| crystal | space group | system | theory | remark | result |
|---|---|---|---|---|---|
| Sn2RbN3O12 | R-3 | - | MACE-MPA-0 (machine-learned potential) | without LO-TO splitting | highest phonon wavenumber at q = 0 (without LO–TO splitting) 889 1/cm |
| ordered Mg0.5Cd0.5SnO3 | R3 | biaxially strained by +1% in the (0001) plane | PBE | - | lattice strain Δd/d0 of the (0001) planes -0.811 % |